HSE06 hybrid DFT predicts that a H–C defect pair (H_i–C_O) in m-hafnium oxide (remark: C_O–H_i(+5) may not be converged) has a binding energy (positive if they attract) (C_O(+4) + H_i(+1) → C_O–H_i(+5)) of -0.40 eV.